Simulation summary

1. reaction Ni(dmap)2* → Ni(dmap)* + dmap* on Ni/Si-terminated NiSi(111) precovered with 3.9 CH3 per nm², 1.54 nm² cell, dmap: 1-dimethylamino-2-propoxide: optB88-vdW//rev-vdW-DF2 (remark: the same calculation in rev-vdW-DF2 missed its lab check on clean surfaces' barriers; the barrier may be far too high, as the path may not begin at the reactant's lowest pose; the saddle has no imaginary mode on a rigid slab; the layer rearranges into a higher form than its reference, and a lower one may exist; the clean surface was searched harder than the layer; DFT didn't follow the whole path) TS energy shift, covered minus clean surface, gas-referenced 3.79 eV
2. the reaction CoH(PF3)4* → CoH(PF3)3* + PF3* on Co/Si-terminated CoSi(100) precovered with 3.8 I per nm², 1.56 nm² cell: optB88-vdW//rev-vdW-DF2 (remark: the same calculation in rev-vdW-DF2 missed its lab check on clean surfaces' barriers; the search may have missed a lower arrangement of the layer; the clean surface's value is doubtful) TS energy shift, covered minus clean surface, gas-referenced 0.75 eV
3. reaction Ir(MeCp)(chd)* → Ir(MeCp)* + chd* on Ir(211) precovered with 5.5 H per nm², 1.82 nm² cell, chd: 1,3-cyclohexadiene: RPBE//rev-vdW-DF2 (remark: the clean surface's value is doubtful) TS energy shift, covered minus clean surface, gas-referenced 1.46 eV
4. Ru(CH<sub>2</sub>CHCHCH<sub>2</sub>)(CO)<sub>3</sub>* dissociation into Ru(CH<sub>2</sub>CHCHCH<sub>2</sub>)(CO)<sub>2</sub>* and CO* on O-precovered Ru(0001) (10.1 O/nm²), simulation cell of 1.59 nm² in the surface plane: optB88-vdW//rev-vdW-DF2 (remark: the same calculation in rev-vdW-DF2 missed its lab check on clean surfaces' barriers; the barrier may be too high, as the path starts above the reactants' lowest state; the saddle has no imaginary mode on a rigid slab; it binds differently on the clean surface) TS energy shift, covered minus clean surface, gas-referenced 2.16 eV
5. reaction MoH2Cp2* → MoHCp2* + H* on Mo(321) precovered with 1.8 (Cp) per nm², simulation cell of 1.67 nm² in the surface plane: optB88-vdW//rev-vdW-DF2 (remark: the same calculation in rev-vdW-DF2 missed its lab check on clean surfaces' barriers) TS energy shift, covered minus clean surface, gas-referenced 1.06 eV
6. the reaction Si2H6* → SiH3SiH2* + H* on Si-terminated PtSi(011) (axes b < a < c) precovered with 6.3 Cl per nm², 1.58 nm² cell: RPBE//rev-vdW-DF2 (remark: the clean surface was searched harder than the layer; it binds differently on the clean surface) TS energy shift, covered minus clean surface, gas-referenced 0.99 eV
7. TaBr<sub>5</sub>* dissociation into TaBr<sub>4</sub>* and Br* on Si-terminated TaSi<sub>2</sub>(10-12) with 6.5 preadsorbed I atoms per nm², simulation cell of 1.53 nm² in the surface plane: r2SCAN+rVV10//rev-vdW-DF2 (remark: the same calculation in rev-vdW-DF2 missed its lab check on clean surfaces' barriers; the surface itself rearranges; the layer rearranges into a higher form than its reference, and a lower one may exist; the search may have missed a lower arrangement of the layer; the clean surface was searched harder than the layer; only an estimate, as no saddle converged; it binds differently on the clean surface) TS energy shift, covered minus clean surface, gas-referenced 2.82 eV
8. the reaction Rh(C2H4)2(acac)* → Rh(C2H4)2* + acac* on Rh(111) precovered with 10.2 O per nm², 1.57 nm² cell, acac: acetylacetonate: rev-vdW-DF2 (remark: this method missed its lab check on clean surfaces' barriers; it binds differently on the clean surface) TS energy shift, covered minus clean surface, gas-referenced 2.24 eV
9. SiHCl<sub>3</sub>(ads) → SiHCl<sub>2</sub>(ads) + Cl(ads) on Si-terminated IrSi(011), axes b < a < c, at an F precoverage of 5.1 nm⁻², simulation cell of 1.57 nm² in the surface plane: optB88-vdW//rev-vdW-DF2 (remark: the same calculation in rev-vdW-DF2 missed its lab check on clean surfaces' barriers; the saddle has no imaginary mode on a rigid slab; the clean surface's value is doubtful; the saddle is mainly another motion than the bond's breaking; it binds differently on the clean surface) TS energy shift, covered minus clean surface, gas-referenced 0.84 eV
10. H<sub>2</sub>* → 2 H* on silicon-terminated tetragonal MoSi<sub>2</sub>(112) precovered with 8.1 chlorine atoms per square nanometre, simulation cell of 1.24 nm² in the surface plane: RPBE//rev-vdW-DF2 (remark: the layer has a lower arrangement that the search missed; the surface itself rearranges; counts from the reactant's rearranged layer; may include a further rebuilding of the surface; DFT didn't follow the whole path; it binds differently on the clean surface) TS energy shift, covered minus clean surface, gas-referenced 0.39 eV
11. the reaction Co(CO)3(NO)* → Co(CO)2(NO)* + CO* on Si-terminated CoSi2(111) precovered with 8.1 H per nm², 1.12 nm² cell: rev-vdW-DF2 (remark: this method missed its lab check on clean surfaces' barriers; counts from the reactant's rearranged layer; the top may be too high, as its layer is in a higher form than the reactant's; the clean surface's value is doubtful) TS energy shift, covered minus clean surface, gas-referenced 0.01 eV
12. reaction SiCH3* → CH3* + Si* on Si-terminated NbSi2(10-12) precovered with 9.8 C per nm², simulation cell of 1.53 nm² in the surface plane: RPBE//rev-vdW-DF2 (remark: the layer has a lower arrangement that the search missed; the surface itself rearranges; counts from the reactant's rearranged layer; the top may be too high, as its layer is in a higher form than the reactant's; the search may have missed a lower arrangement of the layer; may include a further rebuilding of the surface; the layer is metastable) TS energy shift, covered minus clean surface, gas-referenced 1.13 eV